When a short-circuited TiN(111)/Hf0.5Zr0.5O2(001)/TiN(111) capacitor with a polar Pca2_1 film and Ti-terminated electrodes (8 cation planes thick, ordered alloy, rock-salt TiN strained to fit the film, abrupt single-domain model, polarization counted from cubic fluorite, polarized from bottom to top, with one O vacancy between cation planes 3 and 4 from the bottom, on a site that is threefold in the bulk, one per 79 Å², neutral cell) is calculated with RPBE on r2SCAN+rVV10 geometries (remark: not checked against measurements; the film became distorted at an interface), the defect formation energy of the vacancy (chemical potential from O2 at 0 K, no correction applied) is 5.73 eV.
We ran LDA on r2SCAN+rVV10 geometries on the Mo/o-Hf0.5Zr0.5O2/Mo stack in short circuit ((001)-oriented Pca2_1 film, (110)-oriented metal) (8 cation planes thick, ordered alloy, bcc Mo strained to fit the film, abrupt single-domain model, polarization counted from cubic fluorite, polarized from bottom to top, with one O vacancy between cation planes 1 and 2 from the bottom, on a site that is fourfold in the bulk, one per 79 Å², neutral cell) (remark: not checked against measurements; the defect is spread over several sites) and found that its defect formation energy of the vacancy (chemical potential from O2 at 0 K, no correction applied) is 6.01 eV.